DFT results

Within OFR2, CrV3C in C2/m is found to have a theoretical density of 6.32 g/cc and an electronic DOS g(EF) of 0.47 per eV per atom.
In3Mg13 in Amm2 was studied in r2SCAN meta-GGA, where its volume equals 23 A^3/atom.
the CdTlI3(001) surface in Pnma was studied in r²SCAN+rVV10, where its semilocal electron affinity χ = E_vac − EC equals 3.61 eV and its depth of the valence band maximum below the vacuum level in semilocal DFT equals 6.03 eV.
In the lab, the (110) surface of Pt (Fm-3m) shows a work function of 5.84 eV (single crystal, (110) face, field emission). Within r2SCAN meta-GGA, the fcc Pt(110) surface is found to have a WF of 5.5 eV.
The (112) surface of NbRu in P4/mmm was studied in r2SCAN meta-GGA, where its γ_surf equals 2.2 J/m2.
the ε-FeSi-type NiSi(201) surface (NSP calculation) was studied in r2SCAN meta-GGA, where its γ_surf equals 0.9 J/m2.
Within r2SCAN meta-GGA, CoZr2Sc in Pnma is found to have a theoretical density of 5.88 g/cc, an E_compound − E_competing phases of 64 meV atom⁻¹, a cohesive energy (E_coh) of 5.15 eV per atom and an electronic DOS g(EF) of 0.88 per eV per atom.
Within r²SCAN+rVV10, ScBiO4 in I4_1md is found to have a volume of 13 A^3/atom.
AlTiZr in P6_3/mmc was studied in r2SCAN meta-GGA, where its ΔEf equals -0.4 eV per atom.
Within band alignment in G0W0 (on r²SCAN's bands), the (010) surface of MgB2C2 in Pnnm is found to have a G0W0 ionization potential of the most stable surface of 3.44 eV and an E_vac − E_CBM (G_0W_0) of 1.08 eV.
Mg2SeS in P-4m2 was studied in r²SCAN, harmonic, where its min. optical phonon freq. at Γ (DFT-r2SCAN, neg. if imag.) equals 108 cm-1, its r2SCAN maximum zone-center phonon frequency without the nonanalytic correction equals 332 cm-1, its lowest cell-doubling phonon frequency (r2SCAN, negative if imaginary) equals 61 cm-1, its softest unstable phonon frequency calculated with the r2SCAN functional (negative, or 0 if there is none) equals 0 cm-1, its highest r2SCAN phonon frequency equals 395 cm-1 and its ⟨ωph⟩ (r2SCAN) equals 219 cm-1.
Within r2SCAN meta-GGA, the SnFeCu2Se4(001) surface in I-42m is found to have a VBM depth below vacuum of 5.0 eV.
Within r²SCAN+U+rVV10, the PtLa4O8(111) surface in C2/m is found to have a γ_surf of 1.1 J/m2.
elpasolite ScAgCs2Br6 was studied in r2SCAN meta-GGA, where its smallest principal value of the conduction-band effective mass tensor equals 5.95 mₑ, its m*e along the heaviest axis equals 5.95 mₑ, its vertical energy gap from the conduction band edge to the next band up equals 0.02 eV, its minimum energy separation to the next conduction band for states near the CBM equals 0.00 eV, its magnitude of the exchange splitting of the conduction band edge equals 0.00 eV and its hole effective mass in the lightest direction equals 0.88 mₑ.
WIn6O12 in R-3 was studied in HSE06 hybrid DFT, where its calculated lowest direct bandgap equals 3.77 eV.
Experimentally, Ga2GeO5 (Pnnm) has a density of 4.98 g/cm³. Ga2GeO5 in Cmcm was studied in HSE06 hybrid DFT, where its calculated lowest direct bandgap equals 4.79 eV, its calculated band gap with SOC equals 4.57 eV, its theoretical density equals 5.68 g/cc and its E_compound − E_competing phases equals 51 meV atom⁻¹.
Within r2SCAN meta-GGA, Hf2NbMn8Al in P3m1 is found to have an incompressibility of 87 GPa.
the Co4UB(11-20) surface in P6/mmm was studied in r2SCAN meta-GGA, where its γ_surf equals 2.4 J/m2.
the Be2SrAs2(103) surface in I4/mmm was studied in r²SCAN+rVV10, where its γ_surf equals 0.6 J/m2.
Within r²SCAN+rVV10, the (10-14) surface of PbGe4Te4Se in R3m is found to have a γ_surf of 0.5 J/m2.
BaPbOTe in C2/m was studied in r²SCAN+rVV10, where its calculated energy band gap equals 1.8 eV.
Experimentally, Sb2Se3 (Pnma) has a formation enthalpy of -128.7 kJ/mol (298.15 K). rhombohedral Sb2Se3 in R-3m was studied in r²SCAN+rVV10, where its ΔEf equals -0.3 eV per atom.
In the lab, Al2BeO4 (Pnma) shows a bulk modulus of 242 GPa (olivine, single crystal, 300 K, isothermal, K' fixed at 4, natural sample, high-pressure X-ray diffraction). Within r2SCAN meta-GGA, Al2BeO4 in Pnma is found to have an incompressibility of 236 GPa.
Within r2SCAN meta-GGA, TbMgGa3 in Cmcm is found to have a ΔEf of -0.5 eV per atom.
GaCoFeV in F-43m was studied in r2SCAN meta-GGA, where its volume equals 12 A^3/atom.
tetradymite-type Sb2Te2Se in R-3m was studied in r²SCAN+rVV10, where its vacuum level offset ΔE_vac between the two sides of an isolated layer equals 0.00 eV.
In4Bi2S9 in P2_1/m was studied in r²SCAN, over all directions, where its conduction-band effective mass equals 0.46 mₑ.
Within r2SCAN meta-GGA, ThZn12 in I4/mmm is found to have a calculated energy band gap of 0.0 eV.
In the lab, TiN (Fm-3m) shows a band gap of 0 eV (rock-salt (B1), a metal, no gap). Within DFT-LDA, osbornite (TiN) is found to have a calculated energy band gap of 0.0 eV.
Bi2SrO4 in C2/m (scheme: MBD-FI, parts: layers) was studied in HSE06+TS (on r²SCAN+rVV10's structures), where its exfoliation energy from HSE06 with the Tkatchenko–Scheffler correction equals 27.6 meV/Å².
Within r2SCAN meta-GGA, AlFeSc in Amm2 is found to have a total magnetic moment per atom of 0.6 μB/atom.
Neutral Vac_Y in AgY4Se3 in Cmmm (under yttrium-rich conditions) was studied in r2SCAN meta-GGA, where its energy of formation equals 1.6 eV.